Within DFT (PBEsol), a freestanding 1.84-nm-thick (100)-oriented thin film of cubic CoAl (Pm-3m, No. 221) (13 atomic layers, both faces Al-terminated, 300 K, current along [010]) (remark: not checked against measurements) is found to have a conductance per unit width in the ballistic limit of 13.6 G₀/nm, a ballistic conductance per unit cross-sectional area of 0.576 ×10¹⁵ S/m², a ballistic conductance per unit area relative to bulk of 1.18, a σ/σ_bulk in the constant relaxation time approximation with τ = τ_bulk of 1.12 and a majority-spin fraction of the ballistic conductance of 66 %.
Ti2AlN (P63/mmc) (r2SCAN structure) was studied in PBEsol + Boltzmann transport with a constant mean free path (remark: not checked against measurements), where its orbital contribution to the transverse MR ratio (3-axis avg., B·λ = 100 T·nm) equals 1.2 %, its orbital contribution to the transverse MR ratio (3-axis avg., B·λ = 1000 T·nm) equals 36 %, its relative resistivity change from orbital motion in a longitudinal magnetic field, averaged over three axes at Bℓ = 100 T nm equals 0.48 % and its relative resistivity change from orbital motion in a longitudinal magnetic field, averaged over three axes at Bℓ = 1000 T nm equals 12 %.
an adlayer of atomic P on Mo(110) (1.12 nm² cell) was studied in rev-vdW-DF2 (remark: at best metastable in rev-vdW-DF2; a forced packing, past saturation), where its Φ(θ = 17.8 nm⁻²) equals 5.00 eV and its mean net charge per adsorbate from Bader analysis, coverage 17.8 per nm² equals -0.23 e.
Within r2SCAN+rVV10, the etch step *RhF3 + *F → RhF4(g) (the Rh is an adatom, and takes F from the terrace) on Rh(111) with 4.0 F per nm² on its terrace (0.99 nm² cell) (remark: r2SCAN+rVV10's magnetism here may be an artefact) is found to have a ΔE_ZPE for the activation barrier of -0.01 eV.
Within HSE06 at r2SCAN's lattice, antisite phosphorus on the gallium sublattice (PGa) in zinc-blende GaP (charge +2, Td symmetry, local vibrational mode: the only one found about its light atoms, 3-fold degenerate) (remark: further local modes may be missing; may lie within the host's longitudinal optical band) is found to have a harmonic vibrational frequency (64-site supercell, single k-point) of 437 cm^-1.
Within harmonic transition-state theory on r2SCAN+rVV10//rev-vdW-DF2, the dissociation of adsorbed CH3CH2CH into adsorbed CH3CH2C and H on the Al/Sc-terminated Al3Sc(111) surface (remark: the same calculation in rev-vdW-DF2 missed its lab check on barriers) is found to have a lg(k_fwd/s⁻¹) at 200 °C of -0.2, a lg(k_fwd/s⁻¹) at 300 °C of 2.3, a lg(k_fwd/s⁻¹) at 400 °C of 4.0 and a common logarithm of the rate constant of the back reaction in s⁻¹ per site, at 300 °C and unit coverages of 6.8.
the product complex of the gas-phase ligand exchange Ir(acac)(CO)2 + SiH3N(CH3)2 → Ir(N(CH3)2)(CO)2 + SiH3OC(CH3)(CHC(CH3)(O)) (singlet; acac: acetylacetonate) was studied in PW6B95-D3(BJ)//ωB97X-D3(BJ) (remark: not checked against measurements), where its H(298 K) − ΣH(free reactants, 298 K) equals 69.9 kJ/mol.
Within r2SCAN meta-GGA, an O atom (of a hydroxyl; neighbours In at 2.11 Å (which has 5 O), In at 2.14 Å (6 O); H at 0.988 Å; 0.99 Å from the defect) at interstitial H (charge +1; as a hydroxyl; nearest metals In at 2.4 Å, In at 2.6 Å, In at 2.8 Å, In at 2.9 Å and In at 3.4 Å) in a-In–Ga–Zn–O with cation ratio In:Ga:Zn = 3:1:2 (remark: such values missed their lab check; a learned potential made the glass; the sign means little, as η is near 1) is found to have a nuclear quadrupole coupling constant C_Q of ¹⁷O of -4.36 MHz and an asymmetry η_Q of the quadrupole coupling tensor of 0.83.
the CH3NC(CH3)(O)NCH3* fragmentation step giving CH3NC(CH3)O* + CH3N* on an Ru(10-11) slab was studied in RPBE//rev-vdW-DF2 (remark: not checked against measurements), where its ΔE_rxn (species adsorbed separately) equals -1.51 eV.
Within r2SCAN meta-GGA, an O atom (bonded to 2 In, 1 Ga and 1 Zn; 3.61 Å from the defect) at an O vacancy (charge 0; the missing O was bonded to 2 In and 2 Zn; nearest metals In at 1.6 Å, In at 1.9 Å, Zn at 2.4 Å, Zn at 3.1 Å and Ga at 3.6 Å) in amorphous InGaZnO4 of low density (5.53 g/cm³) (remark: not checked against measurements; a learned potential made the glass; with the core hole its sign may differ) is found to have an initial-state ΔBE(O 1s) vs. the O mean in the defect-free film of 0.83 eV and a defect-induced initial-state shift in the O 1s binding energy of the same atom of -0.03 eV.
Within transition-state theory on optB88-vdW//r2SCAN+rVV10 (no better than guessing on published processes), the initial uptake of HfCl4 with no inhibitor on clean Co(0001) compared with amorphous SiO2 with an OH density of 4.1 nm⁻² (precursor at 10 Pa) (remark: r2SCAN+rVV10 missed its lab check on sticking probabilities; first steps on ideal surfaces, not a film's selectivity; one patch of a glass that a learned potential made; the slab has a lower form; this approach missed its lab check on selectivity; uptake on Co(0001) may be too high) is found to have a log10 of the relative uptake rate on Co(0001) versus SiO2 at 150 °C of 0.0 and a log10 of the relative uptake rate on Co(0001) versus SiO2 at 250 °C of 0.0.
Within r2SCAN+rVV10, Me3Al on the unpassivated Cu(100) surface (coverage 0.99 per nm², intact) is found to have a shortest Al-Cu bond length between adsorbate and surface of 2.51 angstrom, a shortest C-Cu bond length between adsorbate and surface of 2.26 angstrom and a largest Δr(Al–C) upon adsorption of 0.106 angstrom.